r²SCAN on r²SCAN+rVV10 geometries run on α-cristobalite SiO2(101) surface with 4.9 single silanol groups per nm², C atom (in a molecule with no bond to the surface; bonded to 2 H, C and S; one of 2 alike) of intact adsorbed Et2S, coverage = 0.61/nm2 finished: Bader charge of C (ground state) = -0.11 e, Bader charge of C (with the core hole, counting its charge) = -1.10 e, adsorbate's gain of Bader electrons with the core hole (which overstates the charge transfer) = 0.06, range of the initial-state C 1s shifts over the like atoms (highest less lowest) = 0.06 eV
DD-r²SCAN run on ordered Hf0.5Zr0.5O2 (space group Pc), Ga–Ta defect pair (Ga_{Hf}–Ta_{Hf}), ordered alloy, ground-state structure in each charge state (remark: not checked against measurements) finished: lowest principal value of the elastic dipole (positive if it expands the crystal) (charge -2, Fermi level at the valence band top) = -3.8 eV, middle principal value of the elastic dipole (positive if it expands the crystal) (charge -2, Fermi level at the valence band top) = 8.7 eV, highest principal value of the elastic dipole (positive if it expands the crystal) (charge -2, Fermi level at the valence band top) = 12.7 eV
transition-state theory on RPBE with r²SCAN+rVV10's prefactor run on single Sb atom adsorbed on clean TaC(100) (remark: the same calculation in r2SCAN+rVV10 missed its lab check on barriers) finished: rate per path of hopping in the easiest direction (25 °C) = 0.0083 s⁻¹, rate per path of hopping in the easiest direction (100 °C) = 5.7 s⁻¹, rate per path of hopping in the easiest direction (250 °C) = 9600 s⁻¹, rate per path of hopping in the easiest direction (400 °C) = 590000 s⁻¹
HSE06 ΔSCF on r²SCAN+rVV10 geometries run on hydroxylated β-Ga2O3(010) (5.8 terminal OH/nm², 5.8 bridging OH/nm²), C atom (in CH3O3S; bonded to 3 H and S) of the adsorbed product of the step OH* + MeSO3H → O3SMe* + H2O, coverage = 0.73/nm2 (remark: its lab check passed, but had no case like this; the product may have lower forms) finished: core-level C 1s binding energy (from the vacuum level of the adsorbate-free surface, calibrated to one measured line) = 290.78 eV
harmonic transition-state theory on r²SCAN+rVV10//rev-vdW-DF2 run on reaction AlH3(N(CH3)3)* → AlH2(N(CH3)3)* + H* on Al-terminated Al3Ta(110) precovered with 3.6 N(CH3)2 per nm², surface cell area 1.4 nm² (remark: the same calculation in rev-vdW-DF2 missed its lab check on clean surfaces' barriers; the layer rearranges into a higher form than its reference, and a lower one may exist; any barrier to entering the layer is left out; only an estimate, as no saddle converged; may be too fast, as any rise to the separated fragments isn't counted) finished: log10 of the reaction probability per collision from the gas (300 °C, if the layer doesn't block it) = -0.1
rev-vdW-DF2 run on clean (111) surface of iridium, band of the antisymmetric C-H stretch of CH3 bonded to N (the highest in wavenumber of 3 such; one mode per cell) at the reacting site after the step Hf(NMe2)4 → Hf(NMe2)3* + NMe2*, cell area 1.0 nm² (remark: the product may have lower forms) finished: mean length of the stretching bonds = 1.097 Å
r2SCAN run on hexagonal gallium nitride, Ca–Mg defect pair (Ca_{Ga}–Mg_{Ga}), ground-state structure at each charge state q (remark: not checked against measurements) finished: relaxation volume (charge -1, Fermi level at the valence band top) = 13.6 Å³, relaxation volume (charge -1, Fermi level at the conduction band bottom) = 7.9 Å³, slope of the formation energy with tensile biaxial strain in the (001) plane (charge -1, Fermi level at the valence band top) = -291 meV/%, slope of the formation energy with tensile strain under uniaxial stress along [100] (charge -1, Fermi level at the valence band top) = -98 meV/%
r²SCAN ΔSCF on r²SCAN+rVV10 geometries run on hydroxylated α-Al2O3(1-102), with 4.1 terminal OH and 4.1 bridging OH per nm², surface Al atom (bonded to 5 O, and to O of the adsorbate; 1.7 Å below the adsorbate-free surface's top heavy atom) beside intact adsorbed acetic acid, coverage 0.82 per nm² (remark: a bond of the surface opens) finished: core-level Al 2p3/2 binding-energy shift (relative to the substrate's own line) = -0.04 eV, initial-state part of the Al 2p3/2 shift (relative to the substrate's own line) = -0.24 eV, final-state (screening) part of the Al 2p3/2 shift (relative to the substrate's own line) = 0.20 eV
HSE06 ΔSCF run on Al2O3 on (0001) GaN, Ga atom (bonded to 2 O at 1.90 to 2.04 Å and 2 N at 1.92 to 1.93 Å; bonded to the added O; 0.8 Å into the GaN from the interface at the Ga face (0001) of GaN) at an N vacancy with added O (charge +1; 1.5 Å into the GaN from the interface at the Ga face (0001) of GaN) in a stack (remark: atoms' shifts narrowly missed their lab check; one small model of the interface; the glass has partly ordered) finished: core-level Ga 2p binding-energy shift (relative to the mean line inside the GaN without the defect) = 1.39 eV
LAK on r²SCAN geometries run on amorphous In-Ga-Zn-O (In:Ga:Zn = 4:1:1), In atom (bonded to 5 O; 3.73 Å from the defect) at an O vacancy (charge +2; the missing O was bonded to 4 In; nearest metals In at 2.0 Å, In at 2.3 Å, In at 2.5 Å, In at 2.6 Å and In at 3.1 Å) (remark: such values missed their lab check, which had only other elements; a learned potential made the glass; includes a lasting rearrangement of the glass) finished: quadrupole coupling C_Q of ¹¹⁵In = -78 MHz
HISS run on diamond cubic Si (space group Fd-3m), In on Si's site next to S on Si's site, net spin 0 μB at charge +1 and 1 μB at charge 0 (remark: such values missed their lab check) finished: relaxation energy (charge +1, from the geometry of charge 0) = 0.05 eV, Huang Rhys factor (charge +1, from the geometry of charge 0) = 2.7, effective phonon energy (charge +1, along the +1/0 configuration coordinate) = 19 meV, relaxation energy (charge 0, from the geometry of charge +1) = 0.05 eV, Huang Rhys factor (charge 0, from the geometry of charge +1) = 2.5, effective phonon energy (charge 0, along the +1/0 configuration coordinate) = 18 meV
r2SCAN run on zinc blende gallium antimonide, Si–vacancy defect pair (Si_{Sb}–V_{Sb}), charge +2, Cs symmetry, local vibrational mode: the 3rd highest of 3, mainly a stretch of Ga-Si finished: share of the mode's kinetic energy (on the defect's Si) = 0.74, share of the mode's kinetic energy (on a Ga 2.45 Å from the defect's Si) = 0.16, share of the mode's kinetic energy (on a Ga 2.38 Å from the defect's Si) = 0.07, angle of the motion from a ⟨110⟩ direction (for the defect's Si) = 17 degrees
r²SCAN on r²SCAN+rVV10 geometries run on OH-terminated anatase TiO2(001) (4.7 terminal OH nm⁻²), surface O atom (bonded to Ti, and to Mg of the adsorbate; 0.3 Å below the adsorbate-free surface's top heavy atom) beside the adsorbed product of the step O-H* + MgCp2 → O-Mg(C5H5)* + CpH, coverage = 0.78/nm2 (remark: the real surface's full reconstruction is left out; the product may have lower forms) finished: Bader charge of O (ground state) = -1.11 e, Bader charge of O (with the core hole, counting its charge) = -0.69 e
rev-vdW-DF2 run on β-phase Si3N4 (0001) surface with areal densities of 6.0 NH2/nm² and 6.0 NH/nm², band of the antisymmetric N-C stretch of CH3 bonded to N (one mode per cell) at the reacting site after the step N-H* + SiMe3(NMe2) → N-SiMe2(NMe2)* + CH4, cell area 1.5 nm² (remark: the product may have lower forms) finished: mean length of the stretching bonds = 1.457 Å
r²SCAN ΔSCF run on diamond (carbon), S–S defect pair (S_{C}–S_{C}), charge +2, atom: S with 3 C at 1.66 Å and 1 S at 2.22 Å, part of the defect (remark: such values missed their lab check, which had only other elements; one k-point can split like atoms by about 0.3 eV) finished: core-level S 2p binding-energy shift (relative to S on C's site at charge +2) = -3.35 eV, initial-state part of the S 2p shift (relative to S on C's site at charge +2) = -3.38 eV, final-state (screening) part of the S 2p shift (relative to S on C's site at charge +2) = 0.03 eV
collision-limit rate theory on CCSD(T)//ωB97X-D3(BJ) run on gas-phase conversion of ScBr3 to Sc(CH3CH2O)Br2 via protonolysis by CH3CH2OH with release of HBr (remark: the same calculation in ωB97M-V missed its lab check on rates; no saddle was found, and the real rate may be far lower; the pair may be trapped as a complex) finished: log10 of an upper bound on the rate constant in cm³ molecule⁻¹ s⁻¹ (100 °C, high-pressure limit) = -10.7, log10 of an upper bound on the rate constant in cm³ molecule⁻¹ s⁻¹ (200 °C, high-pressure limit) = -10.5, log10 of an upper bound on the rate constant in cm³ molecule⁻¹ s⁻¹ (300 °C, high-pressure limit) = -10.4, log10 of an upper bound on the rate constant in cm³ molecule⁻¹ s⁻¹ (400 °C, high-pressure limit) = -10.3
rev-vdW-DF2 run on SiH2F2(ads) → SiH2F(ads) + F(ads) on CoSi2(110) with mixed Co/Si termination (remark: a lower path, on which other bonds change too, may exist; it probably has a faster way to split; a reactant or product has no intact minimum) finished: Si-F distance in the transition state (breaking bond) = 1.76 Å, magnitude of the transition state's imaginary frequency (rigid slab) = 63 cm-1, net Bader charge on the adsorbate in the transition state = -0.46 e
HSE06 run on m-hafnium oxide, Nb–vacancy defect pair (Nb_{Hf}–V_{O}), ground-state structure at each charge state q (remark: the supercell may bias an open shell's anisotropy; not checked against measurements) finished: lowest principal value of the elastic dipole (positive if it expands the crystal) (charge 0) = -5.7 eV, middle principal value of the elastic dipole (positive if it expands the crystal) (charge 0) = -3.5 eV, highest principal value of the elastic dipole (positive if it expands the crystal) (charge 0) = -2.7 eV
optB88-vdW//rev-vdW-DF2 run on Ru(cod)(CO)3 adsorbed on Ru(0001) precovered with 7.5 NH per nm², 1.59 nm² cell, cod: 1,5-cyclooctadiene (remark: the same calculation in rev-vdW-DF2 missed its lab check on clean surfaces; it may split as it lands; the layer has a lower arrangement that the search missed) finished: adsorption energy (negative if bound) = -2.95 eV
r²SCAN+rVV10 run on clean Ge(001)-2×1, reaction Si3H8(g) → SiH(SiH3)2* + H* (dissociative adsorption; SiH(SiH3)2 goes to the Sn atom and H to the Ge atom) at neighbouring atoms of two dimers in one row (bare Ge and bare Sn), 2.56 nm² cell (remark: this method missed its lab check on barriers; a state with two lone dangling bonds may have a lower, spin-polarized form) finished: activation barrier (from the adsorbed state) = 0.71 eV, transition-state energy (relative to the separated reactants) = -0.02 eV, reverse barrier = 1.48 eV, overall barrier (largest rise from any state to a later one) = 0.71 eV
HSE06 run on 4H-SiC (space group P63mc), vanadium (V, which isn't a vacancy) on Si's site, 4H polytype, charge -1, spin 1, on the quasi-cubic site of Si, about C3v symmetry, nucleus: Si with 4 C at 1.84 to 1.90 Å, 3.09 Å from the atom with the most spin, mean of 6 alike (remark: the isotropic part lacks core polarization) finished: principal ²⁹Si hyperfine value (smallest in size) = -14.3 MHz, principal ²⁹Si hyperfine value (middle in size) = -14.5 MHz, principal ²⁹Si hyperfine value (largest in size) = -17.2 MHz
PBE0-D3(BJ)/SMD//B3LYP-D4 with 12 explicit outer waters run on the aqueous equilibrium [Hf(C2O4)(OH)4]²⁻ + C2H2O4 ⇌ [Hf(C2O4)2(OH)2(H2O)]²⁻ + H2O, ligand, in any protonation state: oxalate (remark: not checked against measurements, and ωB97M-V/SMD's mean absolute error on binding constants is 2.5 log units) finished: log10 of the equilibrium constant at 25 °C = 16.9
rev-vdW-DF2 run on OH adsorbed on the (211) face of rhodium already covered with 1.7 cyclopentadienyl ligands per square nanometer, surface cell area 1.78 nm² (remark: this method missed its lab check on clean surfaces; the search may have missed a lower arrangement of the layer) finished: formation energy (against H2O(g) and H2(g)) = -0.54 eV
rev-vdW-DF2 run on (CH3)3CNH2 adsorbed on Mo(110) precovered with 2.3 acac per nm², 1.75 nm² cell, acac: acetylacetonate (remark: the layer has a lower arrangement that the search missed) finished: net Bader charge on the adsorbate = 0.04 e, work function change on adsorption = -0.33 eV, highest harmonic wavenumber of the adsorbate = 3327 cm-1
r2SCAN run on Be substituted at the Ru position in non-crystalline Ru50Ti50, sample mean, one value per site (remark: this method missed its lab check; a learned potential made the glass; sites were chosen for an easy hop of the host's atom) finished: activation energy of the vacancy hop relative to Ru's own (barrier difference less binding) = 0.15 eV
RPBE + harmonic transition-state theory on rescaled r²SCAN geometries and vibrations run on vanadium disilicide (space group P6222), B diffusing interstitially, in the direction of most rapid transport, [001] (remark: not checked against measurements; most of the impurity would be trapped at vacancies, so a measured diffusivity would be lower; reaching this path from the most stable site may cost more) finished: log10 of the diffusivity in m²/s (100 °C) = -34.9, log10 of the diffusivity in m²/s (400 °C) = -21.9, log10 of the diffusivity in m²/s (800 °C) = -15.8, activation energy of diffusion (Arrhenius slope at 400 °C) = 2.16 eV, log10 of the diffusion prefactor D0 in m²/s (400 °C) = -5.7
r2SCAN run on C on Si's site near the interface of nitrided SiO2 on the polar faces of 4H-SiC, 0.9 Å into the amorphous SiO2 from interface 2, the C face, (000-1), of 4H-SiC against nitrided SiO2, at a site bonded to 1 C + 3 O, Fermi level at the VBM of 4H-SiC, against graphite and Si (remark: one site in one model; includes a wider rearrangement of the stack; its depth differs with its charge; not checked against measurements) finished: formation energy (charge -2) = 11.04 eV
r²SCAN+rVV10 run on rock-salt PbSe (space group Fm-3m), Hf on Pb's site finished: Bader charge of the Hf atom (defect charge +2) = 2.10 e
PBEsol on HSE06 geometries run on cubic yttrium oxide (space group Ia-3), N–vacancy defect pair (N_{O}–V_{Y}), charge -3, spin 1/2, on the Y site with 6 O at a mean 2.28 Å, about C1 symmetry, nucleus: O with 3 Y at 2.13 to 2.23 Å, 3.25 Å from the atom with the most spin finished: isotropic ¹⁷O hyperfine coupling a = -2.26 MHz, axial ¹⁷O hyperfine coupling b (A∥ = a + 2b) = -3.07 MHz, quadrupole coupling eQVzz/h of ¹⁷O = -1.22 MHz, net spin on the atom (in its Voronoi cell) = 0.021 electrons
r2SCAN run on Al7BN8 (space group Cm), interstitial Li, alloy with ordered site occupancies (remark: this charge state isn't settled) finished: distance from the Li atom to its nearest neighbour, N (charge -1) = 1.81 Å
r2SCAN run on an extra F atom in amorphous Cu50Ta50, mean over cells, without zero-point energy (remark: not checked against measurements; a learned potential made the glass) finished: solution energy at the most stable site (per atom, from F2 gas) = -2.58 eV
HSE06 on r²SCAN geometries run on amorphous Ga-Zn oxide (Ga:Zn = 2:1), O atom (bonded to 2 Ga and 1 Zn; to 3 Ga and 1 Zn without the defect; 2.59 Å from the defect) at an O vacancy (charge +2; the missing O was bonded to 2 Ga and 1 Zn; nearest metals Ga at 2.1 Å, Zn at 2.1 Å, Ga at 2.5 Å, Zn at 2.8 Å and Ga at 3.1 Å) (remark: such values missed their lab check; a learned potential made the glass; includes a lasting rearrangement of the glass) finished: quadrupole coupling C_Q of ¹⁷O = 5.79 MHz